Calculated properties

MgPt3N3F3 (space group Pm); DFT (PBE); formation energy per atom: -0.46 eV/atom